{"formula": "4H-silicon carbide", "sg": "P6₃mc", "case": "La interstitial, in the lowest form on its migration path", "xc": "r2SCAN", "remark": "not checked against measurements", "lowest principal value of the elastic dipole tensor for q = +3, EF = E_VBM (positive = expansive) [eV]": 20.1, "middle of the three eigenvalues of the elastic dipole P, charge state q = +3, Fermi level pinned at the VBM, P > 0 for expansion [eV]": 46.2, "highest principal component of the elastic dipole tensor, P_max (charge state +3, Fermi level at the valence band maximum, positive for expansion of the host) [eV]": 48.7}